Simulation summary

PET-OMAD-S (machine-learned potential) run on A15 trichromium silicide, (111) biaxial strain, ε_∥ = -3%, ε_⊥ = 0 (remark: without LO-TO splitting) finished: ω_max(Γ) = 512 cm^-1
DFT (PBEsol) run on magnesium cobalt arsenide (Mg2Co3As) (#166) finished: elastic constant C13 = 85.46 GPa, elastic constant C33 = 283.1 GPa, elastic constant C44 = 71.30 GPa, largest single-site spin moment (m_max) = 0.717 Bohr magnetons, ν_VRH = 0.278, longitudinal sound velocity v_l (polycrystalline) = 6.168 km s⁻¹
PBEsol+SOC run on palladium nickel phosphide (PdNiP) (#189) finished: density of electronic states g(E) within roughly 0.4 eV on either side of the Fermi level = 0.547 states/eV per atom
hybrid DFT (HSE06) run on BaPdAlGa (R3m) finished: density of electronic states g(E) within roughly 0.2 eV on either side of the Fermi level = 0.634 states/eV per atom, mean carrier speed at the Fermi energy = 4.389 10⁵ m/s, shear modulus (VRH average) = 22.21 GPa, VRH Young's modulus = 58.53 GPa, elastic constant C11 = 117.1 GPa, elastic constant C12 = 55.08 GPa